Calculated properties

| crystal | case | functional | remark | ΔE of the initial state vs. lone neutral DB, free H2 and one hole at E_VBM(Si0.5Ge0.5) [eV] | transition state (TS) energy with the zero set at the non-interacting neutral dangling bond, gas-phase H2 and Si0.5Ge0.5 valence-band-edge hole [eV] | energy of the final state with respect to the bare neutral dangling bond, a free H2 molecule and a hole at the Si0.5Ge0.5 valence band maximum [eV] |
|---|---|---|---|---|---|---|
| a Si dangling bond (backed by one Ge, one O and one Si) near the interface of HfO2/SiO2 on Si0.5Ge0.5(001) strained to Si | 0.4 Å into the Si0.5Ge0.5 from interface 4, the lower (001) face of Si0.5Ge0.5 against SiO2, total charge +1, reaction: Si-H + H in a bond of the channel → bare Si + H2 | HSE06 | one path at one site in one model; this method missed its lab check | -0.26 | 0.96 | 0.07 |
| Ge•(Si₂Ge) dangling bond near the relaxed Si0.5Ge0.5(001)/SiO2 boundary | 0.9 Å into the Si0.5Ge0.5 from interface 1, total charge +1, reaction: Ge-H + H in a bond of the channel → bare Ge + H2 | r²SCAN | one path at one site in one model; the same calculation in HSE06 missed its lab check | -0.19 | 0.76 | 0.54 |